With rSCAN, we obtain for hexagonal Mo3TlTe3 (0001) in P6_3/m, #176 (9.2-Å-thick slab) a computed minimum direct band gap of 0.191 eV. With GLLB-SC, we obtain for hexagonal ordered Ge0.75Si0.25 (10-10) in P6_3mc, #186 (hydrogen-terminated film, 13.7 Å thick) a computed minimum direct band gap of 1.041 eV.